Simulation summary

With r²SCAN molecular dynamics, we obtain for the recoil ejection of N from the surface of TiN(100) slab, bare before N was replaced by 3 Cl at 2.8 per nm² (11.79 eV N recoil perpendicular to and away from the surface, site 2.65 Å below the outermost atom, 4 N–Ti surface bonds, cell area 0.71 nm², 0 K, one run) a local moment μ_N (within atomic spheres, t = 66.49 fs) of 0.70 μ_B, a local moment μ_N (within atomic spheres, t = 122 fs) of 0.89 μ_B, a local moment μ_N (within atomic spheres, t = 144.46 fs) of 1.76 μ_B, a local moment μ_N (within atomic spheres, t = 160.36 fs) of 1.91 μ_B and a local moment μ_N (within atomic spheres, t = 174.63 fs) of 1.92 μ_B.